Simulation summary

HSE06 run on orthorhombic Y2In3 (Fdd2, No. 43), Cd on the In site (11-fold site), 1 in 18 finished: DOS near E_F (about ±0.4 eV) = 0.569 states/eV per atom
MS0 run on Mg3Y3PtSi2 (P31m) finished: DOS near E_F (about ±0.4 eV) = 0.351 states/eV per atom
PBEsol run on tetragonal CaPt2AlSi(100) surface (P4/nmm, No. 129), 4.1 Å film (remark: doubtful) finished: electron work function = 3.51 eV
WC run on orthorhombic La2AuCu4Si3 (C222, No. 21), Sb on the Si site (4-fold site), 1 in 9 (remark: doubtful: it includes the strain energy of another functional's geometry) finished: substitutional energy = -0.20 eV